First-principles data

crystal & symmetry & system & method & remark & smallest-magnitude ¹⁹F HFC tensor principal component [MHz] & principal value of A(¹⁹F) with the second-largest magnitude [MHz] & ¹⁹F principal hyperfine coupling constant (largest in magnitude) [MHz] & core-electron contribution A1c to the ¹⁹F Fermi contact term [MHz] \\
\hline
m-O2Zr & - & aluminum-fluorine pair (Al(Zr)–F(O)), charge +1, spin 1/2, on the O site with 3 Zr at a mean 2.09 Å, about C1 symmetry, nucleus: F with 2 Zr at 2.22 to 2.23 Å and 1 Al at 2.38 Å, part of the defect, 2.64 Å from the atom with the most spin & HSE & a lower, rearranged state exists; in a test radical the isotropic part was over 25% off the all-electron value & -12.0 & -12.1 & 16.5 & -4.49 \\
HfSiO4 & I41/amd & F on O's site next to interstitial H, charge +1, spin 1/2, about C1 symmetry, nucleus: F with 1 Si at 1.70 Å and 2 Hf at 2.28 to 2.60 Å, part of the defect, 2.01 Å from the atom with the most spin & HSE & this charge is never the stable one; in a test radical the isotropic part was over 25% off the all-electron value & 289 & 291 & 636 & -73.1 \\